Simulation summary

formula, symmetry, case, theory, remark, result
ordered Ge0.5Si0.5Se2, I-4, temperature: 300, Boltzmann equation in r2SCAN+rVV10, -, "mean lattice thermal conductivity at 300 K by the Boltzmann equation in r2SCAN 4.54 W/(m K); lattice thermal conductivity in r2SCAN with dispersion forces at 300 K in the worst direction 3.90 W/(m K); ratio of the best direction's lattice thermal conductivity to the worst's at 300 K by the Boltzmann equation in r2SCAN 1.50; mean width of the phonons, as a share of their frequency, at 300 K by the Boltzmann equation in r2SCAN 0.86 %; share of the lattice thermal conductivity that is tunnelling between modes at 300 K by the Boltzmann equation in r2SCAN 1.13 %"
Cu2GeO3, P-1, temperature: 300, Boltzmann equation in r2SCAN, without scattering by electrons, mean lattice thermal conductivity at 300 K by the Boltzmann equation in r2SCAN 5.29 W/(m K); lattice thermal conductivity in its worst direction at 300 K by the Boltzmann equation in r2SCAN 1.85 W/(m K); ratio of the best direction's lattice thermal conductivity to the worst's at 300 K by the Boltzmann equation in r2SCAN 4.05